DFT results

Pd₁₂Cu₆Sb (R3̄, #148); r²SCAN; volume 14.2 Å^3/atom
Ta₃Ge (P4₂/n, #86); r²SCAN; volume 17.2 Å^3/atom
Sc₄CuGa₃ (R3̄m, #166); r²SCAN; volume 18.3 Å^3/atom
Yb5Si3 (I4/mcm); r²SCAN; volume 24.3 Å^3/atom
RaNiO₃ (P6₃/mmc, #194); r²SCAN+U; volume 14.0 Å^3/atom
CdSnP₂ chalcopyrite; r²SCAN+rVV10; volume 25.2 Å^3/atom
CaRhBi (Pnma), no spin; r²SCAN; volume 23.1 Å^3/atom
Cs₁₂PdIr₃F₂₈ (Immm, #71); r²SCAN; volume 20.5 Å^3/atom
Zn₂SnSe₄ (I4̄, #82); r²SCAN; volume 25.6 Å^3/atom
Sc₆In₂O (Fm3̄m, #225); r²SCAN+rVV10; volume 19.9 Å^3/atom
Zr₆C₅ (C2/m, #12); r²SCAN; volume 14.3 Å^3/atom
SrSc₄Pt₅ (P4/mmm, #123); r²SCAN; volume 18.9 Å^3/atom